Simulation summary

According to r²SCAN, HfO5Cl2 in #21 (remark: without LO-TO splitting) has a highest phonon wavenumber at q = 0 (without LO–TO splitting) of 860 cm⁻¹.
According to r²SCAN+rVV10, KSbS2 in #15 (remark: without LO-TO splitting) has a highest phonon wavenumber at q = 0 (without LO–TO splitting) of 331 cm⁻¹.
According to r²SCAN, NaAsF6 in Cm (remark: without LO-TO splitting) has a highest phonon wavenumber at q = 0 (without LO–TO splitting) of 680 cm⁻¹.
At the r²SCAN level, TlBiS2 in R-3m (remark: without LO-TO splitting) shows a highest phonon wavenumber at q = 0 (without LO–TO splitting) of 243 cm⁻¹.